Crystal, Symmetry, Theory, Remark, Mixing enthalpy with respect to C2/m Bi4AsTe4Br and C2/m Bi4AsSe4Br [meV per atom]
Bi4AsTe2Se2Br, Cm, LDA, doubtful: it includes the strain energy of another functional's geometry, 2.328